crystal, space group, method, stiffness matrix element C44 [GPa], Poisson's ratio νH in the Hill approximation, longitudinal sound velocity vl (polycrystalline) [km/s], vt (polycrystal) [km/s], Debye temperature from elastic wave velocities [K]
Fe3Ir, "R-3m, #166", SevenNet-l3i5 (machine-learned potential), 59.63, 0.398, 4.926, 2.027, 299.4